r2SCAN+U gives RaFeAtO6 (P312) a sizes of spin moments (with spin-orbit coupling, Fe) of 4.00 μB.